Calculated properties

With DFT (PBE), we obtain for GaAlSbAs [Pc] (2 + 2 superlattice) a mean interatomic distance between antimony and its 4 nearest neighbouring atoms of 2.667 Å and a mean interatomic distance between arsenic and its 4 nearest neighbouring atoms of 2.518 Å.